defect complex V_O + 2 H near the heterointerface of an amorphous ZrO2 film on amorphous Al2O3 (0.1 Å from interface 1 on the amorphous Al2O3 side) was studied in r²SCAN (remark: one site in one model; includes a wider rearrangement of the stack; a lower structure may be missing; the passivant doesn't stay bonded at the defect; not checked against measurements), where its binding energy (positive if bound) relative to 2 separate atoms of interstitial H 4.7 Å into the amorphous Al2O3, Fermi level at the VBM of amorphous ZrO2 equals 0.38 eV and its interstitial-H binding energy (positive if bound) relative to 2 separate H_i 4.7 Å into amorphous Al2O3, Fermi energy at the a-ZrO2 gap center equals 0.38 eV.